Calculated properties

NbFeRhPt [Pmmm] was studied in r2SCAN, where its platinum electric field gradient (Vzz) equals 6.29 ×10²¹ V/m² and its ηQ(Pt) equals 0.21.
Within r2SCAN with spin–orbit coupling, CrFePd4 intermetallic [P4/mmm, tetragonal] is found to have a magnetic anisotropy constant K of -0.26 MJ/m³ and a magnetic anisotropy ΔE of -0.070 meV per magnetic atom.
SrCa2Zn [Pnma] was studied in r2SCAN, where its Ca quadrupolar coupling magnitude equals 1.88 MHz, its highest Ca NQR frequency equals 0.402 MHz, its zinc electric field gradient (Vzz) equals -1.78 ×10²¹ V/m², its ηQ(Zn) equals 0.78, its Zn quadrupolar coupling magnitude equals 5.26 MHz and its highest Zn NQR frequency equals 1.44 MHz.
Within r2SCAN+rVV10, HgBiSb [P21/m] is found to have a mercury electric field gradient (Vzz) of -4.95 ×10²¹ V/m², a ηQ(Hg) of 0.18, a Hg quadrupolar coupling magnitude of 46.3 MHz and a highest Hg NQR frequency of 23.3 MHz.
Within r2SCAN with HSE06 band edges, the point defect Cl_O in Li2GeO3 (lithium metagermanate) [Cmc21, orthorhombic] (Wyckoff site 8b, x = 0.15, y = 0.18, z = 0.4, growth conditions minimizing the defect formation energy) is found to have a formation energy for EF in the middle of the band gap of 1.02 eV.
The point defect N_O in ordered Sr0.75Ca0.25HfO3 [Pm, monoclinic] (2c site (0.71, 0.29, 0.69), most favorable growth conditions for this defect) was studied in r2SCAN with HSE06 band edges, where its formation energy in the +1 charge state with the Fermi level at the valence band maximum equals 0.64 eV.
Ni3IrZn4 intermetallic [Pmmm, orthorhombic] was studied in r2SCAN, where its iridium electric field gradient (Vzz) equals -0.95 ×10²¹ V/m², its ηQ(Ir) equals 0.66, its Ir quadrupolar coupling magnitude equals 18.8 MHz and its highest Ir NQR frequency equals 10.0 MHz.
Within r2SCAN, PuAl3 [R-3m] is found to have a hull distance of 4 meV per atom.
Y5Ir2Pd intermetallic [I4/mcm, tetragonal] was studied in r2SCAN, where its iridium electric field gradient (Vzz) equals -17.9 ×10²¹ V/m², its ηQ(Ir) equals 0.37, its Ir quadrupolar coupling magnitude equals 353 MHz and its highest Ir NQR frequency equals 180 MHz.
Na2BiF6 (sodium bismuth fluoride) [P42/mnm, tetragonal] was studied in r2SCAN shifted to the HSE06 gap, where its refractive index in the long-wavelength limit equals 1.63, its electronic dielectric constant equals 2.67, its refractive index at 589 nm equals 1.41, its long-wavelength birefringence equals 0.044, its birefringence (λ = 589 nm) equals 0.199 and its lowest photon energy with direct absorption coefficient α_dir ≥ 1 μm⁻¹ equals 1.47 eV.
The point defect Sc_Al in ordered Sc0.25Al0.75N [Cm, monoclinic] (2a site at (0.75, 0, 0.42)) was studied in r2SCAN with HSE06 band edges, where its E_CBM - E(0/-) equals 0.05 eV.
Within r2SCAN with spin–orbit coupling, LaMnFeSi2 (lanthanum manganese iron silicide) [I-4m2, tetragonal] is found to have a magnetic anisotropy constant K of 0.0080 MJ/m³ and a magnetic anisotropy ΔE of 0.0022 meV per magnetic atom.
Within GW (G0W0@r2SCAN), half-Heusler DyNiBi (remark: 4f levels left out) is found to have a computed bandgap of 0.5 eV.
Within r2SCAN+rVV10 with HSE06 band edges, I-42d CdSiAs2(101) on Fm-3m PbSe(100) (remark: this method missed its lab check) is found to have a conduction band lineup (CdSiAs2 measured from PbSe) of 0.84 eV.
The 197Au Mössbauer spectrum of Rb5AuO2Se [P4/mmm] was studied in r2SCAN+rVV10, where its Mössbauer quadrupole splitting of gold equals -6.29 mm/s, its gold electric field gradient (Vzz) equals -59.3 ×10²¹ V/m² and its ηQ(Au) equals 0.00.
Within r2SCAN with HSE06 band edges, the point defect Nb_U in Na2Ba2UO2S4 [P-1, triclinic] (in the growth environment that most promotes this defect) (remark: further charges may be stable) is found to have a formation energy in the -1 charge state with the Fermi level at the valence band maximum of 2.33 eV.
Within r2SCAN+rVV10 with HSE06 band edges, Fm-3m ThP(100) on R3m GeTe(11-20) (remark: this method failed a lab check: a barrier's change between two metals on one substrate) is found to have a p-type SBH of 0.31 eV.
Within HSE06, CuRuO(AsO4) [P-1] is found to have a largest sphere-integrated Cu moment magnitude of 0.65 μB, a largest sphere-integrated Ru moment magnitude of 0.62 μB and a largest sphere-integrated O moment magnitude of 0.14 μB.
Within r2SCAN, alpha-copper pyrophosphate (T = 300 K) is found to have a lattice thermal conductivity (kL) of 3.8 W/m-K, a κL (isotopically pure) of 3.8 W/m-K, a lattice thermal conductivity of a polycrystal with 100 nm grains of 3.1 W/m-K, a lattice thermal diffusivity (D_lat) of 1.5 mm²/s and a heat-capacity-weighted anharmonic linewidth (% of frequency) of 2.4.
Within r2SCAN+U, NaCoCl4 (sodium cobalt chloride) [P-1, triclinic] is found to have a total magnetic moment per atom of 0.0 μB/atom.
Within DD-RSH-CAM, Hf on Ba's site in tetragonal BaTiO3 [P4mm] (remark: further charges may be stable; By its imaginary polar vibration the perfect crystal would distort at 0 K, and these numbers are for the undistorted form) is found to have a classical barrier for nonradiative hole capture in charge state +1 of 1.10 eV and a peak photon energy emitted if hole capture by the +1 charge state is radiative of 2.36 eV.
Within DD-RSH-CAM, the point defect H_i in cubic hafnium pyrovanadate [Pa-3, cubic] is found to have an E(+/0) - E_VBM of 3.36 eV and a donor ionization energy (+/0) of 2.72 eV.
LiOsWO6 (lithium osmium tungsten oxide) [P42nm, tetragonal] was studied in r2SCAN, where its Os quadrupolar coupling magnitude equals 127 MHz, its highest Os NQR frequency equals 64.1 MHz and its ηQ(W) equals 0.28.
BaRuO4F [P-1] was studied in r2SCAN shifted to the HSE06 gap, where its n at 589 nm along the indicatrix axis 50° from the crystallographic c axis equals 1.86, its RI at 589 nm (vibration direction 23° from b) equals 2.11 and its refractive index n at 32° from [100] (λ = 589 nm) equals 2.23.
Within GW (G0W0@r2SCAN), AgInTeS [Cc, monoclinic] is found to have a computed Eg (direct) of 1.32 eV, a bandgap calculated with spin–orbit coupling (SOC) of 1.27 eV and a computed smallest same-k valence-to-conduction gap with SOC of 1.27 eV.
The point defect N_i in ordered Ga0.25Al0.75N [Pmn21, orthorhombic] was studied in r2SCAN with HSE06 band edges (remark: further charges may be stable), where its E(3+/2+) - E_VBM equals 0.02 eV, its E_CBM - E(3+/2+) equals 4.94 eV and its E(2+/+) - E_VBM equals 0.54 eV.
Within r2SCAN, the 193Ir Mössbauer spectrum of CaLaIrO6 [P-31c] is found to have a Mössbauer quadrupole splitting of iridium of 1.66 mm/s, an iridium electric field gradient (Vzz) of 10.7 ×10²¹ V/m² and a ηQ(Ir) of 0.00.
The point defect Au_i in O-Hf-Si glass (16.7 at.% Hf and 16.7 at.% Si, balance O) (site-averaged) was studied in HSE06 (remark: this method failed its lab check; a learned potential made the glass), where its U_eff (q = +1) equals 2.77 eV and its U_eff (q = 0) equals -0.66 eV.
wurtzite InN [P63mc] (at 300 K) was studied in r2SCAN, where its 50% thermal conductivity accumulation frequency equals 94 cm⁻¹ and its 90% thermal conductivity accumulation frequency equals 161 cm⁻¹.
Within r2SCAN with HSE06 band edges, Nb on Zr's site in La2Zr2O7 [C2/m] (in the growth that favours it most) is found to have a formation energy for EF in the middle of the band gap of -1.02 eV.
silicon (111) on niobium pentoxide (111) was studied in r2SCAN+rVV10 with HSE06 band edges (remark: this method missed its lab check), where its conduction band lineup (Si measured from Nb2O5) equals 0.19 eV.
Nb3MnGa2C2 (niobium manganese gallium carbide) [P3m1, trigonal] was studied in r2SCAN with spin–orbit coupling, where its Mn orbital magnetic moment (spin quantization axis along c) equals 0.021 μB and its Mn orbital magnetic moment (spin quantization axis along a) equals 0.022 μB.